Calculated properties

1. monoclinic Nb₆C₂ON₃ (space group Cm), biaxially strained by -2.4% in the (001) plane: r2SCAN+SOC electronic density of states near the Fermi level (within about 0.4 eV) 0.147 states/eV per atom, strain-induced change in total energy 24.36 meV/atom, average in-plane stress (tensile positive) -14.37 GPa